First-principles data

According to DFT (PBEsol), Rb3BAs2 [C2/c] (at 3 GPa) (remark: without LO-TO splitting) has a highest-frequency Γ mode without LO–TO splitting of 1016 1/cm. At the WC level, LuRu2 [Fd-3m] shows a theoretical bandgap of 0.00 eV. Experimentally, LuRu2 (C14, P63/mmc) has a band gap of 0 eV (a metal, no gap).